Computed values

formula & space group & case & method & remark & result \\
\hline
amorphous InGaZnO4 with a low mass density of 5.24 g cm⁻³ & - & Ga atom (neighbours O at 1.92, 1.94 and 1.96 Å; nearest metal Zn at 3.09 Å; 1.81 Å from the defect) with the most spin in its sphere at an O vacancy holding one H (charge 0; as H on metal; the missing O was bonded to 2 Ga and 1 Zn; nearest metals Ga at 1.8 Å, Ga at 2.0 Å, Zn at 2.3 Å, In at 3.4 Å and In at 3.9 Å) & HSE06 on r2SCAN geometries & a learned potential made the glass; it may ionize in a larger cell; this form is never the stable one in HSE06 & s-like net spin within the atom's PAW radius 0.213 electrons; p-orbital spin population in the atom's PAW sphere 0.110 electrons; net spin of d character in the atom's projector augmented-wave sphere 0.001 electrons \\
Cl adatom overlayer on Hf/N-terminated HfN(100) & - & periodic surface cell of 1.03 square nanometres & rev-vdW-DF2 & the program warned about an electronic state & work function for an areal density of 8.8 adsorbates per nm² 5.87 eV; q_Bader per adsorbate (average, 8.8 nm⁻²) -0.57 e; work function for an areal density of 9.7 adsorbates per nm² 6.18 eV; q_Bader per adsorbate (average, 9.7 nm⁻²) -0.53 e; work function for an areal density of 10.7 adsorbates per nm² 5.88 eV; q_Bader per adsorbate (average, 10.7 nm⁻²) -0.55 e \\
gas-phase reaction Ta(CH3O)5 → TaH(CH3O)4 + HCHO & - & - & ωB97M(2)//PBE0-D3(BJ) & not checked against measurements & molar enthalpy of reaction at 298 K 213.8 kJ/mol \\
the gas-phase dissociative electron attachment e⁻ + AlMe3(thf) → AlMe2(thf)⁻ (as loosely held pieces) + CH3 & - & thf: tetrahydrofuran & B2GP-PLYP-D3(BJ)//ωB97X-D3(BJ) & not checked against measurements & thermodynamic threshold energy at 0 K 3.40 eV \\
As2Se3 & C2/m & tungsten interstitial & G₀W₀@r2SCAN + r2SCAN+rVV10 relaxation energies & a lower state may be missing; spin-orbit coupling matters here, and is left out; less sure for a partly filled d or f shell; a charge may not be stable; an unsure finite-size correction; not converged with the cell's size; not checked against measurements & (5+/4+) level relative to the valence band maximum -0.04 eV \\
I substitutional at the S site of freestanding single-layer 2H-MoS2 & - & - & HSE & a further charge may be stable; a charge is only barely stable & charge state with the lowest formation energy at midgap E_F 1 e; highest accessible stable charge state q 1 e; most negative thermodynamically stable charge -1 e \\
dissociative electron capture by gaseous WF(OH) to form the WF⁻ anion and neutral OH & - & - & PBE0-D3(BJ)//ωB97X-D3(BJ) & not checked against measurements; a ground state's spin is unsure & thermodynamic threshold energy at 0 K 4.01 eV \\
alpha-quartz SiO2 & P3221 & F on O's site next to a vacancy of O, charge 0, spin 1/2, about C1 symmetry, nucleus: O with 2 Si at 1.61 to 1.62 Å, 3.41 Å from the atom with the most spin & HSE & - & ¹⁷O HFC principal value A_ii (lowest in magnitude) -30.5 MHz; intermediate-magnitude principal value of the ¹⁷O hyperfine tensor -30.9 MHz; principal component of A(¹⁷O) with the largest absolute value -37.9 MHz; core-polarisation term of the isotropic ¹⁷O HFCC 1.13 MHz \\
gas-phase reaction Si(tBu)Cl3 → SiCl3 + tBu & - & - & PBE0-D3(BJ) & - & reactant Si-C distance to the leaving group 1.873 Å; total Wiberg-Mayer bond order to the dissociating ligand 0.81; relaxed force constant of the bond that breaks 270 N/m; q_Bader(LG), reactant (LG = leaving group) -0.60 e; ΔE_elec for dissociation into unrelaxed fragments 383 kJ/mol \\
D022 Al3Ti(112) with 8.2 O atoms per nm², deposited at random and annealed & - & mean of 2 samples, 110 Å² surface cell & r²SCAN & - & mean Al-O bond length between added atoms and substrate 1.82 Å; mean Ti-O bond length between added atoms and substrate 1.94 Å \\
GaAs:Sn (F-43m, N_Sn = 6.9×10²⁰ cm⁻³, 3.12% of Ga sites) & - & neutral dopants in a periodic supercell, lattice constants fixed at the undoped r2SCAN values, -43m site symmetry & r²SCAN & not checked against measurements & interatomic distance from Sn averaged over its first nearest neighbors (1NN) 2.605 Å; shift of Sn away from its nominal lattice site 0.00 Å; mean radius R_1 of the replaced atom's first coordination shell in the dopant-free host 2.454 Å \\
the reaction Ir(acac)* → Ir(CH3C(O)CC(CH3)O)* + H* on Ir(111) & - & acac: acetylacetonate & harmonic transition-state theory on r2SCAN+rVV10//rev-vdW-DF2 & the same calculation in rev-vdW-DF2 missed its lab check on barriers & 200 °C forward rate constant, log10(k/s⁻¹) 4.9; 300 °C forward rate constant, log10(k/s⁻¹) 6.4; 400 °C forward rate constant, log10(k/s⁻¹) 7.5; log10 of the reverse reaction rate per site in s⁻¹ at unit coverages and 300 °C 3.3 \\